Computed values

Q: What does r2SCAN+rVV10 give for Hf(OEt)4 adsorbed on β-Si3N4(0001) with 6.0 NH2 and 6.0 NH per nm² (coverage 0.67 per nm², intact)?
A: The deformation energy of the surface is 0.36 eV, the deformation energy of the adsorbate is 0.59 eV, the interaction energy of the deformed adsorbate and surface is -2.37 eV and the nonlocal dispersion term of the adsorption energy is -0.65 eV.

Q: What does r2SCAN+rVV10 give for AlMe3 adsorbed on GaN(0001), with NH2 on three in four of the top Ga atoms and NH3 on the rest (coverage 0.95 per nm², intact) (remark: the slab has an unscreened polarization field)?
A: The deformation energy of the surface is 0.41 eV, the deformation energy of the adsorbate is 0.56 eV, the interaction energy of the deformed adsorbate and surface is -2.12 eV and the nonlocal dispersion term of the adsorption energy is -0.36 eV.

Task: estimate the r2SCAN+rVV10 result for SiMe3F adsorbed on amorphous SiO2 with 4.1 OH per nm² (intact molecule, surface coverage 0.69 nm^-2) (remark: one small patch, and a learned potential made the glass; the surface is metastable, as it has a lower form).
Answer: deformation energy of the surface 0.04 eV, deformation energy of the adsorbate 0.03 eV, interaction energy of the deformed adsorbate and surface -0.92 eV and nonlocal dispersion term of the adsorption energy -0.38 eV

Task: estimate the r2SCAN+rVV10 result for tBuCOOH adsorbed on 4H-SiC(0001), with one OH on each top Si atom (intact molecule, surface coverage 1.02 nm^-2) (remark: an idealized termination).
Answer: deformation energy of the surface 0.18 eV, deformation energy of the adsorbate 0.05 eV, interaction energy of the deformed adsorbate and surface -0.99 eV and nonlocal dispersion term of the adsorption energy -0.30 eV

Task: estimate the r2SCAN+rVV10 result for CH2F2 adsorbed on a bare NiAl(110) slab (intact molecule, surface coverage 1.08 nm^-2).
Answer: deformation energy of the surface 0.00 eV, deformation energy of the adsorbate 0.00 eV, interaction energy of the deformed adsorbate and surface -0.25 eV, nonlocal dispersion term of the adsorption energy -0.14 eV, zero-point energy change on adsorption 0.01 eV and highest harmonic wavenumber of the adsorbate 3104 cm-1

Q: What does r2SCAN+rVV10 give for acetic acid adsorbed on fluorinated monoclinic ZrO2(-111), with 18.0 F per nm² (intact molecule, surface coverage 0.75 nm^-2) (remark: the surface is metastable, as it has a lower form; a bond of the surface opens)?
A: The deformation energy of the surface is 0.75 eV, the deformation energy of the adsorbate is 0.17 eV, the interaction energy of the deformed adsorbate and surface is -2.36 eV and the nonlocal dispersion term of the adsorption energy is -0.28 eV.

Q: What does r2SCAN+rVV10 give for CH3F adsorbed on bare C54-TiSi2(001) (coverage 0.64 per nm², intact) (remark: the thin slab distorts; the surface is metastable, as it has a lower form)?
A: The deformation energy of the surface is 0.03 eV, the deformation energy of the adsorbate is 0.03 eV, the interaction energy of the deformed adsorbate and surface is -0.78 eV, the nonlocal dispersion term of the adsorption energy is -0.16 eV, the zero-point energy change on adsorption is 0.04 eV and the highest harmonic wavenumber of the adsorbate is 3170 cm-1.

Q: What does r2SCAN+rVV10 give for Cl2 adsorbed on Si(111) with monolayer CH3 termination of the top Si atoms (intact molecule, surface coverage 0.87 nm^-2) (remark: the gap nearly closes, so it's sensitive to the cell and method)?
A: The deformation energy of the surface is 0.00 eV, the deformation energy of the adsorbate is 0.01 eV, the interaction energy of the deformed adsorbate and surface is -0.21 eV, the nonlocal dispersion term of the adsorption energy is -0.12 eV, the zero-point energy change on adsorption is 0.00 eV and the highest harmonic wavenumber of the adsorbate is 356 cm-1.

Q: What does r2SCAN+rVV10 give for Cr(CO)6/a-HfO2 with 6.7 surface OH groups per nm² (intact molecule, surface coverage 0.84 nm^-2) (remark: one small patch, and a learned potential made the glass)?
A: The deformation energy of the surface is 0.02 eV, the deformation energy of the adsorbate is 0.02 eV, the interaction energy of the deformed adsorbate and surface is -0.77 eV and the nonlocal dispersion term of the adsorption energy is -0.50 eV.

Task: estimate the r2SCAN+rVV10 result for the CO adsorption complex on clean Rh(111) (intact molecule, surface coverage 1.01 nm^-2).
Answer: deformation energy of the surface 0.11 eV, deformation energy of the adsorbate 0.17 eV, interaction energy of the deformed adsorbate and surface -2.52 eV, nonlocal dispersion term of the adsorption energy -0.18 eV, zero-point energy change on adsorption 0.05 eV and highest harmonic wavenumber of the adsorbate 1776 cm-1

Q: What does r2SCAN+rVV10 give for C2H4 adsorbed on TiN(111), with a full layer of NH in the places of the next N (coverage 1.08 per nm², intact) (remark: an idealized termination)?
A: The deformation energy of the surface is 0.01 eV, the deformation energy of the adsorbate is 0.00 eV, the interaction energy of the deformed adsorbate and surface is -0.23 eV, the nonlocal dispersion term of the adsorption energy is -0.15 eV, the zero-point energy change on adsorption is 0.03 eV and the highest harmonic wavenumber of the adsorbate is 3210 cm-1.

Q: What does r2SCAN+rVV10 give for BMe3 adsorbed on bare Cu(111) (intact molecule, surface coverage 1.14 nm^-2)?
A: The deformation energy of the surface is 0.00 eV, the deformation energy of the adsorbate is 0.03 eV, the interaction energy of the deformed adsorbate and surface is -0.52 eV and the nonlocal dispersion term of the adsorption energy is -0.36 eV.

Task: estimate the r2SCAN+rVV10 result for NH3 adsorbed on a bare InAs(110) slab (intact molecule, surface coverage 0.64 nm^-2).
Answer: deformation energy of the surface 0.10 eV, deformation energy of the adsorbate 0.00 eV, interaction energy of the deformed adsorbate and surface -1.27 eV, nonlocal dispersion term of the adsorption energy -0.13 eV, zero-point energy change on adsorption 0.10 eV and highest harmonic wavenumber of the adsorbate 3545 cm-1

Q: What does r2SCAN+rVV10 give for EtOH adsorbed on bare wurtzite ZnO(10-10) (intact molecule, surface coverage 0.75 nm^-2)?
A: The deformation energy of the surface is 0.27 eV, the deformation energy of the adsorbate is 0.14 eV, the interaction energy of the deformed adsorbate and surface is -1.98 eV and the nonlocal dispersion term of the adsorption energy is -0.26 eV.

Task: estimate the r2SCAN+rVV10 result for WCl6 on clean NiSi(010) (Pnma setting, b the shortest axis) (intact molecule, surface coverage 0.89 nm^-2) (remark: the thin slab distorts; the surface is metastable, as it has a lower form; at best metastable, as a reacted form is lower in r2SCAN+rVV10).
Answer: deformation energy of the surface 0.44 eV, deformation energy of the adsorbate 4.97 eV, interaction energy of the deformed adsorbate and surface -8.93 eV and nonlocal dispersion term of the adsorption energy -0.86 eV

Task: estimate the r2SCAN+rVV10 result for EtOH adsorbed on bare rutile TiO2(110) (intact molecule, surface coverage 0.87 nm^-2).
Answer: deformation energy of the surface 0.31 eV, deformation energy of the adsorbate 0.10 eV, interaction energy of the deformed adsorbate and surface -1.88 eV and nonlocal dispersion term of the adsorption energy -0.33 eV

Task: estimate the r2SCAN+rVV10 result for RuCpEt(CO)2 adsorbed on Si0.5Ge0.5(100)-(2×1), with one H on each dimer atom (intact molecule, surface coverage 0.82 nm^-2) (remark: one random arrangement of the alloy).
Answer: deformation energy of the surface 0.01 eV, deformation energy of the adsorbate 0.01 eV, interaction energy of the deformed adsorbate and surface -0.54 eV and nonlocal dispersion term of the adsorption energy -0.44 eV

Q: What does r2SCAN+rVV10 give for TiCl4 at the mono-H-terminated Ge(110) surface, one H per topmost Ge (intact molecule, surface coverage 0.74 nm^-2)?
A: The deformation energy of the surface is 0.00 eV, the deformation energy of the adsorbate is 0.01 eV, the interaction energy of the deformed adsorbate and surface is -0.36 eV, the nonlocal dispersion term of the adsorption energy is -0.25 eV, the zero-point energy change on adsorption is 0.01 eV and the highest harmonic wavenumber of the adsorbate is 498 cm-1.

Q: What does r2SCAN+rVV10 give for C2H6 adsorbed on bare InP(110) (coverage 0.68 per nm², intact)?
A: The deformation energy of the surface is 0.00 eV, the deformation energy of the adsorbate is 0.01 eV, the interaction energy of the deformed adsorbate and surface is -0.32 eV and the nonlocal dispersion term of the adsorption energy is -0.16 eV.

Task: estimate the r2SCAN+rVV10 result for NO adsorbed on bare CoSi2(111), ending in a Si-Co-Si trilayer (coverage 0.91 per nm², intact).
Answer: deformation energy of the surface 0.71 eV, deformation energy of the adsorbate 2.25 eV, interaction energy of the deformed adsorbate and surface -5.10 eV, nonlocal dispersion term of the adsorption energy -0.19 eV, zero-point energy change on adsorption 0.07 eV and highest harmonic wavenumber of the adsorbate 847 cm-1

Task: estimate the r2SCAN+rVV10 result for O adatom on clean Ta(110) (0.81 adsorbates per nm²).
Answer: deformation energy of the surface 0.25 eV, interaction energy of the deformed adsorbate and surface -8.50 eV, nonlocal dispersion term of the adsorption energy -0.09 eV, zero-point energy change on adsorption 0.08 eV and highest harmonic wavenumber of the adsorbate 478 cm-1

Task: estimate the r2SCAN+rVV10 result for Hf(NEtMe)4 adsorbed on bare β-Mo2N(001) (intact molecule, surface coverage 0.69 nm^-2) (remark: the surface is metastable, as it has a lower form).
Answer: deformation energy of the surface 0.67 eV, deformation energy of the adsorbate 2.67 eV, interaction energy of the deformed adsorbate and surface -7.19 eV and nonlocal dispersion term of the adsorption energy -1.68 eV

Task: estimate the r2SCAN+rVV10 result for NH3 adsorbed on a bare In0.5Ga0.5As(110) slab (intact molecule, surface coverage 0.69 nm^-2) (remark: the alloy is an ordered stand-in).
Answer: deformation energy of the surface 0.17 eV, deformation energy of the adsorbate 0.01 eV, interaction energy of the deformed adsorbate and surface -1.47 eV, nonlocal dispersion term of the adsorption energy -0.13 eV, zero-point energy change on adsorption 0.12 eV and highest harmonic wavenumber of the adsorbate 3537 cm-1

Task: estimate the r2SCAN+rVV10 result for hydroxylated α-Al2O3(0001) (15.3 bridging OH per nm²) with adsorbed ZnCl2 (intact molecule, surface coverage 0.73 nm^-2).
Answer: deformation energy of the surface 0.60 eV, deformation energy of the adsorbate 1.01 eV, interaction energy of the deformed adsorbate and surface -3.53 eV, nonlocal dispersion term of the adsorption energy -0.32 eV, zero-point energy change on adsorption 0.02 eV and highest harmonic wavenumber of the adsorbate 357 cm-1